First-principles data

InTi2N3 in P-3m1, no. 164, neutral vacancy on the N sublattice (next to 6 Ti), 24 atoms per supercell by DFT (PBEsol) -> mean outward shift of the defect site's first shell of neighbours 0.081 Å, largest shift of a host atom 0.082 Å
ordered Sn0.125Ge0.875 in R3m, no. 160, neutral Sn-on-Ge antisite defect (site 6 of 7), 32 atoms per supercell by DFT (r2SCAN) -> mean outward shift of the defect site's first shell of neighbours 0.108 Å, largest shift of a host atom 0.126 Å
Ga2AlAs3 in Cm, neutral Al-on-Ga antisite, 30-atom cell by DFT (r2SCAN) -> mean outward shift of the defect site's first shell of neighbours -0.002 Å, largest shift of a host atom 0.003 Å
zinc-blende gallium monophosphide, neutral Ga-on-P antisite defect, 32 atoms per supercell by DFT (PBEsol) -> mean outward shift of the defect site's first shell of neighbours 0.064 Å, largest shift of a host atom 0.064 Å
Sc5Al3N8 in P-6m2, neutral Al-on-Sc antisite (site 3 of 3), 48-atom cell by DFT (r2SCAN) -> mean outward shift of the defect site's first shell of neighbours -0.121 Å, largest shift of a host atom 0.133 Å
In6PAs5 in C222, no. 21, neutral vacancy on the As sublattice (site 3 of 3), 24 atoms per supercell by DFT (LDA) -> mean outward shift of the defect site's first shell of neighbours -0.308 Å, largest shift of a host atom 0.467 Å
1:2 ordered perovskite barium magnesium niobium oxide, neutral vacancy on the O sublattice (next to 1 Mg and 1 Nb), 30 atoms per supercell by DFT (r2SCAN) -> mean outward shift of the defect site's first shell of neighbours 0.153 Å, largest shift of a host atom 0.160 Å
hexagonal tantalum heminitride in P-31m, no. 162, neutral vacancy on the N sublattice (site 2 of 2), 27 atoms per supercell by DFT (PBE) -> mean outward shift of the defect site's first shell of neighbours 0.001 Å, largest shift of a host atom 0.029 Å
AlCuPt2 in Pmmm, no. 47, neutral vacancy on the Al sublattice, biaxially strained by +1% in the (100) plane (tetragonal {110}), cell of 32 atoms by DFT (PBE) -> mean outward shift of the defect site's first shell of neighbours -0.010 Å, largest shift of a host atom 0.107 Å
Hf3Zr2CN4 in Cm, neutral Hf vacancy (site 2 of 3), 30-atom cell by DFT (PBEsol) -> mean outward shift of the defect site's first shell of neighbours 0.107 Å, largest shift of a host atom 0.147 Å
Zr3TiC4 in Pm-3m, neutral Ti vacancy, 32-atom cell by DFT (r2SCAN) -> mean outward shift of the defect site's first shell of neighbours 0.194 Å, largest shift of a host atom 0.194 Å
Ge5SnN8 in Pm, neutral Ge vacancy (site 1 of 5), 28-atom cell by DFT (PBE) -> mean outward shift of the defect site's first shell of neighbours -0.036 Å, largest shift of a host atom 0.151 Å
GeSb2Se2Te2 in R-3m, no. 166, neutral Ge-on-Se antisite defect, 28 atoms per supercell by DFT (r2SCAN) (remark: doubtful: the cells may differ in a second way, such as a distortion that only some of them made, so their differences needn't come from the stated change) -> mean outward shift of the defect site's first shell of neighbours -0.107 Å, largest shift of a host atom 0.252 Å
Cd2ZnS2Se in P3m1, neutral S vacancy (site 3 of 4), 36-atom cell by DFT (PBEsol) -> mean outward shift of the defect site's first shell of neighbours 0.069 Å, largest shift of a host atom 0.831 Å
ordered Si0.5Ge0.25Sn0.25 in P3m1, no. 156, neutral vacancy on the Sn sublattice, 36 atoms per supercell by DFT (r2SCAN) -> mean outward shift of the defect site's first shell of neighbours -0.517 Å, largest shift of a host atom 0.683 Å
TiTaAgAl3 in Amm2, neutral Ti-on-Ta antisite, 36-atom cell by DFT (PBE) -> mean outward shift of the defect site's first shell of neighbours -0.009 Å, largest shift of a host atom 0.040 Å
rock-salt hafnium(IV) carbide in Fm-3m, no. 225, neutral vacancy on the Hf sublattice, 32 atoms per supercell by DFT (PBEsol) -> mean outward shift of the defect site's first shell of neighbours 0.091 Å, largest shift of a host atom 0.091 Å
Si2CGe in Pm, no. 6, neutral vacancy on the Ge sublattice (site 3 of 3), 24 atoms per supercell by DFT (PBEsol) -> mean outward shift of the defect site's first shell of neighbours -0.253 Å, largest shift of a host atom 0.435 Å
LaMg4Ba in F-43m, no. 216, neutral vacancy on the Mg sublattice, 24 atoms per supercell by DFT (PBEsol) -> mean outward shift of the defect site's first shell of neighbours 0.031 Å, largest shift of a host atom 0.082 Å
Sn2HfS4Se2 in P3m1, no. 156, neutral vacancy on the Se sublattice (next to 3 Sn), 36 atoms per supercell by PBE+D3(BJ) -> mean outward shift of the defect site's first shell of neighbours -0.012 Å, largest shift of a host atom 0.646 Å
BiSb3SeTe5 in Cm, neutral Te-on-Sb antisite (site 2 of 3), 30-atom cell by PBE+D3(BJ) -> mean outward shift of the defect site's first shell of neighbours 0.027 Å, largest shift of a host atom 0.161 Å
ScBaO2I in Cmcm, no. 63, neutral vacancy on the Ba sublattice, 30 atoms per supercell by DFT (PBEsol) -> mean outward shift of the defect site's first shell of neighbours 0.384 Å, largest shift of a host atom 1.292 Å
Sn2Si3Ge5 in Cm, neutral Si vacancy (site 1 of 2), 30-atom cell by DFT (r2SCAN) -> mean outward shift of the defect site's first shell of neighbours -0.249 Å, largest shift of a host atom 0.458 Å
ordered Sc0.5Al0.5N in Pna2_1, no. 33, neutral vacancy on the N sublattice (site 1 of 2), 32 atoms per supercell by DFT (r2SCAN) -> mean outward shift of the defect site's first shell of neighbours -0.041 Å, largest shift of a host atom 0.092 Å
PtVTi2 in Fm-3m, no. 225, neutral vacancy on the vanadium sublattice, 32 atoms per supercell by DFT (PBEsol) -> mean outward shift of the defect site's first shell of neighbours -0.054 Å, largest shift of a host atom 0.054 Å
trigermanium tetranitride in I-43d, no. 220, neutral vacancy on the N sublattice, 28 atoms per supercell by DFT (PBEsol) -> mean outward shift of the defect site's first shell of neighbours -0.093 Å, largest shift of a host atom 0.126 Å
Hf2ZrCN2 in I4/mmm, neutral C vacancy, 30-atom cell by DFT (PBE) -> mean outward shift of the defect site's first shell of neighbours 0.071 Å, largest shift of a host atom 0.112 Å
SnIn5 in R32, no. 155, neutral vacancy on the In sublattice (next to 10 In and 2 Sn), +2% biaxial strain in the (0001) plane, 24-atom supercell by DFT (PBEsol) -> mean outward shift of the defect site's first shell of neighbours -0.051 Å, largest shift of a host atom 0.138 Å
tellurium-I, neutral single vacancy, 27 atoms per supercell by PBE+D3(BJ) -> mean outward shift of the defect site's first shell of neighbours -0.215 Å, largest shift of a host atom 0.226 Å
Sn5SiGe6 in P3m1, no. 156, neutral vacancy on the Sn sublattice (site 1 of 5), 36 atoms per supercell by DFT (PBEsol) -> mean outward shift of the defect site's first shell of neighbours -0.580 Å, largest shift of a host atom 0.597 Å
Zr3GeO8 in I-42m, no. 121, neutral vacancy on the O sublattice (3-fold site), 24 atoms per supercell by DFT (PBE) -> mean outward shift of the defect site's first shell of neighbours -0.026 Å, largest shift of a host atom 0.178 Å
HfZrC2 in P4/mmm, neutral Hf vacancy, 32-atom cell by DFT (PBEsol) -> mean outward shift of the defect site's first shell of neighbours 0.106 Å, largest shift of a host atom 0.111 Å